DFT results

Be-Si co-doped wurtzite GaN with 25% Be and 25% Si on the cation sites, relaxed lattice parameters and positions (zero stress), one Ga24Be12Si12N48 SQS, no configurational averaging / DFT-HSE06 (remark: this method missed its lab check) / calculated band-gap energy (counting any defect levels): 4.08 eV
Si28B24N54C8H10 model of amorphous SiBCN with 8 at.% hydrogen, reaction B-N + NH3 → B-NH2 + H-N of one molecule with one B-N bond, at one 1.46 Å bond selected for its low-energy transition state, attacked B coordinated to 1 N and 2 C, leaving N to 1 B and 2 Si at 98° and 130° to that bond / r²SCAN+rVV10 (remark: this method missed its lab check on reaction energies; the glass is a bond-switching model; this glass's gap and easiest reactions may be those of defects; the attacked bond doesn't fully break) / reaction energy ΔE referenced to the isolated molecule and the bare glass, negative if favorable: -0.70 eV
gaseous Ga(NHMe)3, name: tris(methylamido)gallium / binary-encounter-Bethe (BEB) theory on Hartree-Fock orbitals with an ωB97M-V threshold (remark: not checked against measurements) / total electron ionization cross section at 10 eV: 0.596 Å² / total electron ionization cross section at 12 eV: 1.44 Å² / total electron ionization cross section at 15 eV: 2.99 Å² / total electron ionization cross section at 20 eV: 6.78 Å² / total electron ionization cross section at 30 eV: 12.5 Å² / total electron ionization cross section at 50 eV: 17.4 Å²
H2S adsorbed on amine-functionalized monoclinic HfO2(001) with bridging NH2 and bridging OH at 3.8 and 3.8 per nm², respectively, not dissociated, surface concentration 0.95E14 cm-2 / ωB97M-V//r²SCAN+rVV10 (remark: not checked against measurements; the surface is metastable, as it has a lower form) / adsorbate binding energy Eb (more negative = stronger binding): -0.50 eV
RuAl (space group Pm-3m, #221), freestanding (110) thin film (t = 0.63 nm), 3 layers of atoms, upper face decorated with ordered fluorine adatoms (7.9 nm⁻²), J ∥ [1-10], T = 300 K / PBEsol on rescaled r²SCAN geometries (remark: not checked against measurements) / ballistic Landauer conductance per unit width at μ − EF = -0.2 eV: 7.61 G₀/nm / ballistic Landauer conductance per unit width at μ − EF = -0.1 eV: 6.66 G₀/nm / ballistic Landauer conductance per unit width at μ − EF = +0.1 eV: 4.05 G₀/nm / ballistic Landauer conductance per unit width at μ − EF = +0.2 eV: 3.96 G₀/nm
single magnesium solute atom on a substitutional site 2.2 Å below the (111) surface of iridium / BEEF-vdW on rescaled rev-vdW-DF2 geometries (remark: the same calculation in rev-vdW-DF2 missed its lab check on pure metals) / substitution energy of Mg for Ir relative to bulk Mg and bulk Ir: -1.01 eV / segregation energy E_seg with respect to the same type of site at a depth of 4.4 Å (negative if this site is favoured): -0.53 eV
gas-phase dissociation AlMeCl⁺ → AlCl⁺ + CH3 / ωB97M-V//ωB97X-D3(BJ) (remark: not checked against measurements) / ΔE of dissociation at 0 K: 3.79 eV
CH3OH/Rh(211) adsorption system / RPBE//rev-vdW-DF2 (remark: the same calculation in rev-vdW-DF2 missed its lab check) / adsorption energy ΔE_ads (exothermic negative): -0.20 eV / formation energy relative to CH4(g), H2O(g) and H2(g): 1.08 eV
Si–N hydrolysis (cluster: Si(NH2)3-N(CH3)SiH3, model for: SiCN, reagent and solvent: water), pure water, 3 explicit water molecules added, via the associative pathway / B3LYP-D4/C-PCM (remark: this method missed its lab check; probably overstates the barrier, as another protonated group would leave first; ωB97M-V's Si-N barriers are far below those from measured etch rates) / Gibbs energy change at 25 °C on going from the structure at the foot of the ωB97M-V barrier to the one at its top: 95.8 kJ mol⁻¹
transition state in the aqueous cleavage of the Zr-O bond of Zr(OH)3-OZr(OH)3 (a cluster model of ZrO2) by water, 3 further explicit waters, in pure water, hydrolysis; at this point: Zr-O breaks / B3LYP-D4/C-PCM / Zr–O distance to the leaving group: 3.136 angstrom / magnitude of the unstable-mode frequency: 86 cm⁻¹
AlAs, interstitial oxygen, lowest-energy state along the hop path / DFT-r2SCAN (remark: a rival form or path lies close; not checked against measurements) / triply degenerate eigenvalue of the elastic dipole tensor (q = -2, EF = Ev, > 0 for dilatation of the crystal): 1.5 eV
an isolated pair of neutral C and Y atoms, lowest electronic state found, classical scattering by the repulsive part of the potential, by centre-of-mass energy / scalar-relativistic LDA (remark: not checked against measurements) / momentum-transport cross section for collisions at 100 eV: 2.45 Å² / momentum-transport cross section for collisions at 300 eV: 1.44 Å² / momentum-transport cross section for collisions at 1000 eV: 0.659 Å² / momentum-transport cross section for collisions at 3000 eV: 0.284 Å²